BN (space group No. 216), vacancy–O complex (v_B–O_N), charge -1, spin 1/2, about Cs symmetry, nucleus: N with 4 B at 1.56 to 1.59 Å, 2.44 Å from the atom with the most spin
functional: r2SCAN on HSE06 geometries
¹⁴N nuclear quadrupole coupling constant: 0.07 MHz
atomic spin population (Voronoi partitioning): 0.036 electrons

β-Si₃N₄, Si–Mg complex (Si_N–Mg_Si), charge 0, spin 1/2, on the N site with 3 Si at a mean 1.73 Å, about Cs symmetry, nucleus: N with 3 Si at 1.72 to 1.77 Å, 4.57 Å from the atom with the most spin
functional: r2SCAN on HSE06 geometries
¹⁴N nuclear quadrupole coupling constant: -1.90 MHz
atomic spin population (Voronoi partitioning): 0.091 electrons

2H-AlN, Mg–Ge complex (Mg_Al–Ge_Al), charge -1, spin 1/2, about C1 symmetry, nucleus: N with 3 Al at 1.87 to 1.89 Å and 1 Ge at 2.00 Å, 2.0 Å from the atom with the most spin
functional: r2SCAN on HSE06 geometries
remark: this charge is never the stable one
¹⁴N nuclear quadrupole coupling constant: 1.46 MHz
atomic spin population (Voronoi partitioning): 0.129 electrons